Simulation summary

[DFT (PBEsol)] GdAg2 [I4/mmm], Y_Gd center, 1-in-9 replacement: lattice constant a = 3.688 Å, lattice constant c = 9.233 Å, mean distance from the doped site to its 10 nearest neighbours = 3.041 Å, change in volume per atom = -0.245 %
[DFT (r2SCAN)] ordered GaP0.25As0.75 [Pm], Ge_As center (site 5 of 6), 1-in-12 replacement: lattice constant a = 6.864 Å, lattice constant b = 3.959 Å, lattice constant c = 13.22 Å, mean distance from the doped site to its 4 nearest neighbours = 2.417 Å, change in volume per atom = 0.108 %
[DFT (r2SCAN)] In4AlP4Sb [I-4m2], As substituting for P (next to 4 In), 1 in 12: lattice constant a = 4.210 Å, lattice constant c = 29.82 Å, mean distance from the doped site to its 4 nearest neighbours = 2.632 Å, change in volume per atom = 0.666 %
[DFT (r2SCAN)] Zr3Ti5PN7 [C222], middle pair: lattice constant a = 6.350 Å, lattice constant b = 17.97 Å, lattice constant c = 6.349 Å, shortest distance between the two P atoms = 4.490 Å
[DFT (r2SCAN)] ScTi5Co6 [Immm]: lattice constant a = 4.260 Å, lattice constant b = 6.035 Å, lattice constant c = 12.79 Å, density = 6.444 g/cm³, mean distance to the nearest neighbour = 2.561 Å, shortest distance between two atoms = 2.538 Å
[DFT (r2SCAN)] In2GaAs3 [R3]: lattice constant a = 7.280 Å, lattice constant c = 20.78 Å
[DFT (r2SCAN)] AcAlS3 [C2/m], As_S center (next to 2 Al), 1-in-18 replacement: lattice constant a = 12.21 Å, lattice constant b = 8.988 Å, lattice constant c = 4.534 Å, mean distance from the doped site to its 2 nearest neighbours = 2.418 Å, change in volume per atom = 0.962 %
[DFT (PBEsol)] YAlSi, (110) film, about 7 Å thick (on the ordered crystal's own axes): lattice constant a = 5.741 Å, lattice constant b = 14.43 Å, mean distance to the nearest neighbour = 2.596 Å, height between the outermost atoms = 5.711 Å
[DFT (r2SCAN)] A15 Mo3Al, W_Al center, 1-in-8 replacement: lattice constant a = 4.964 Å, mean distance from the doped site to its 12 nearest neighbours = 2.788 Å, change in volume per atom = 0.779 %
[DFT (PBEsol)] MnS [I-4m2], Cl_S center, 1-in-16 replacement: lattice constant a = 3.846 Å, lattice constant c = 5.200 Å, mean distance from the doped site to its 4 nearest neighbours = 2.510 Å, change in volume per atom = 0.145 %
[DFT (r2SCAN)] Sc4ZnSeS2 [P2/m]: lattice constant a = 6.575 Å, lattice constant b = 3.685 Å, lattice constant c = 6.623 Å, density = 4.231 g/cm³, mean distance to the nearest neighbour = 2.639 Å, mean distance from Zn to its 6 nearest neighbours = 2.688 Å
[DFT (r2SCAN)] CoPtZn2 [P4/mmm], Al_Zn center, 1-in-16 replacement: lattice constant a = 3.848 Å, lattice constant c = 3.598 Å, mean distance from the doped site to its 12 nearest neighbours = 2.659 Å, change in volume per atom = 0.035 %
[DFT (r2SCAN)] InSbF6 [C2/m]: lattice constant a = 10.03 Å, lattice constant b = 6.041 Å, lattice constant c = 5.791 Å
[DFT (r2SCAN)] antiperovskite Ni3InN, Al_In center, 1-in-8 replacement: lattice constant a = 3.825 Å, mean distance from the doped site to its 12 nearest neighbours = 2.636 Å, change in volume per atom = -0.956 %
[DFT (r2SCAN)] GaAl3N4 [I-42m], O substituting for N, 1 in 20: lattice constant a = 4.401 Å, lattice constant c = 8.820 Å, mean distance from the doped site to its 4 nearest neighbours = 1.978 Å, change in volume per atom = 0.177 %
[DFT (r2SCAN)] V2MoMn [Fm-3m], Ti_V center, doped with 25% titanium: lattice constant a = 5.969 Å, mean distance from the doped site to its 8 nearest neighbours = 2.600 Å, change in volume per atom = 2.492 %